Compound & Symmetry & System & Functional & Result \\
\hline
Co6 Si1 V5 & Cmmm & - & DFT (PBEsol) & density of electronic states g(E) within roughly 0.4 eV on either side of the Fermi level 1.067 states/eV per atom; spin polarisation in the vicinity of the Fermi level 31.39 %; maximum local spin moment 1.155 μB \\
Al2 B1 N4 Sc1 & P2/m & at the lattice parameters of GaAl$_{2}$BN$_{4}$ & HSE06 hybrid DFT & avg. NN distance r$_{NN}$ 1.853 Å; mean distance between the scandium site and the 6 closest atoms 2.100 Å \\
LaMnCoP2 & F222 & - & DFT (PBEsol) & atomic volume 15 A^3/atom \\
CoAg8 & I4/mmm & - & PET-OMat-S (machine-learned potential) & Voigt–Reuss–Hill shear modulus 22.54 GPa; Young's modulus E in the Hill approximation 62.44 GPa; second-order elastic constant C$_{11}$ 129.6 GPa; second-order elastic constant C$_{12}$ 57.94 GPa; second-order elastic constant C$_{13}$ 83.68 GPa; second-order elastic constant C$_{33}$ 105.1 GPa \\